Computed values

| crystal | symmetry | case | theory | near-Fermi-level density of states (DOS, window half-width ≈ 0.4 eV) [states/eV per atom] | spin polarisation in the vicinity of the Fermi level [%] | net spin magnetic moment per cell [μB] | largest on-site spin moment [μB] |
|---|---|---|---|---|---|---|---|
| B2 CoAl | Pm-3m | As_{Al} defect, dopant: As, 25% | HSE06 | 0.194 | 7.36 | 3.034 | 0.940 |